First-principles data

formula & space group & theory & bulk modulus [GPa] \\
\hline
La$_2$Mo$_3$O$_{12}$ & C2/c & DFT (r2SCAN) & 59 \\
CsAlSe2 & C2/c & r2SCAN+rVV10 & 28 \\
AlTaO4 & Pbcn & r2SCAN+rVV10 & 266 \\
B-Nb2O5 & C2/c & DFT (r2SCAN) & 122 \\
Cu$_{13}$Ge$_2$ & P$\bar{1}$ & DFT (r2SCAN) & 150 \\
tetragonal Sr2PbN2 & P42/mbc & DFT (r2SCAN) & 62 \\
Hf$_2$S$_3$ & C2/m & DFT (r2SCAN) & 91 \\
MnTi15S32 & Cm & DFT (r2SCAN) & 51 \\